MoAl (Pmma)
functional: vdW-DF3-opt1
atomic volume: 15.2 Å3/atom

NbWSSe3 (P3m1), at 4 GPa
functional: r²SCAN+D3(BJ)
atomic volume: 19.2 Å3/atom